DFT-PBE predicts that tetragonal Ta2O5 (tantalum(V) oxide) (I4/mmm) has an energy relative to the Pmm2 structure of 77.61 meV/atom.